We ran r²SCAN+rVV10 on substitutional zinc on the magnesium site in Rh3Mg3Ge in R-3m (1 in 12) and found that its energy of substitution is 0.09 eV.

When Ge substituting for P in In2PSb in P3m1 (1 in 9) is calculated with AM05 (remark: doubtful: it includes the strain energy of another functional's geometry), the energy of substitution is 0.57 eV.

We ran DFT-PBEsol on substitutional cesium on the barium site (12-fold site) in Nb2SrBa3O9 in P-3m1 (1 in 9) and found that its energy of substitution is 4.76 eV.

When substitutional mercury on the copper site in stannite-type SnCdCu2S4 (1 in 8) is calculated with DFT-HSE06 (remark: doubtful: it includes the strain energy of another functional's geometry), the energy of substitution is 1.83 eV.

When substitutional magnesium on the indium site in InAuHf in P-6m2 (1 in 12) is calculated with DFT-HSE06 (remark: doubtful: it includes the strain energy of another functional's geometry), the energy of substitution is 0.14 eV.

When substitutional zinc on the manganese site in G-phase Al12Mn (1 in 4) is calculated with DFT-HSE06, the energy of substitution is 0.91 eV.

When substitutional chlorine on the selenium site (4-fold site) in ZrSe2 in Pca2_1 (1 in 16) is calculated with SevenNet-0 (machine-learned potential), the energy of substitution is -0.39 eV.

When substitutional scandium on the tungsten site in ε-Fe2N-type W2C (1 in 18) is calculated with DFT-r2SCAN, the energy of substitution is -1.76 eV.

We ran DFT-HSE06 on substitutional antimony on the arsenic site (site 1 of 3) in Al6PAs5 in C222 (1 in 10) and found that its energy of substitution is 0.94 eV.

When substitutional gold on the cobalt site in AlCuCoTa in P4mm (1 in 8) is calculated with TM (remark: doubtful: it includes the strain energy of another functional's geometry), the energy of substitution is 1.08 eV.

When C substituting for Se (site 1 of 2) in GaSe in P-6m2 (1 in 16) is calculated with rVV10 (remark: doubtful), the energy of substitution is 3.73 eV.

We ran DFT-r2SCAN on substitutional phosphorus on the nitrogen site in ZrLaN2 in R-3m (1 in 14) and found that its energy of substitution is 1.97 eV.

When substitutional antimony on the tantalum site in MoTaS4 in R3m (1 in 4) is calculated with r²SCAN+D3(BJ), the energy of substitution is 5.19 eV.

When substitutional zirconium on the tin site in SnHf2SSe5 in P3m1 (1 in 4) is calculated with DFT-PBEsol (remark: doubtful: it includes the strain energy of another functional's geometry), the energy of substitution is -2.50 eV.

We ran DFT-r2SCAN on substitutional gold on the mercury site in SnHgAg2SSe3 in Cm (1 in 4) and found that its energy of substitution is 1.04 eV.

We ran r²SCAN+rVV10 on Mn substituting for Pt in PtZn3 in Pm-3m (1 in 8) and found that its energy of substitution is 1.20 eV.

When substitutional copper on the indium site (site 2 of 2) in epsilon-InSe (1 in 16) is calculated with DFT (LDA) (remark: doubtful: it includes the strain energy of another functional's geometry), the energy of substitution is 1.39 eV.

When substitutional germanium on the niobium site in cation-ordered rock-salt NbLi3O4 (1 in 4) is calculated with DFT-r2SCAN, the energy of substitution is 6.65 eV.

We ran DFT-HSE06 on P substituting for N (site 5 of 5) in Hf6Zr2CN7 in Pmmm (1 in 14) and found that its energy of substitution is 3.14 eV.

We ran DFT-PBEsol on substitutional bismuth on the tin site (site 1 of 3) in Sn4Ag3MgBa2 in C222 (1 in 12) and found that its energy of substitution is 0.09 eV.

We ran DFT-PBEsol on substitutional gallium on the zinc site in Zn2Ca2Sr in P4/mbm (1 in 12) and found that its energy of substitution is -0.41 eV.

When substitutional zirconium on the titanium site (12-fold site) in Ti3B2 in P4/mbm (1 in 18) is calculated with MACE-MPA-0 (machine-learned potential), the energy of substitution is 1.13 eV.

When Rh substituting for V in A15 V3Ge in Pm-3n (1 in 24) is calculated with DFT-PBEsol, the energy of substitution is -1.10 eV.

When substitutional sulfur on the phosphorus site in B8 AlP (1 in 24) is calculated with optB86b-vdW (remark: doubtful: it includes the strain energy of another functional's geometry), the energy of substitution is -1.39 eV.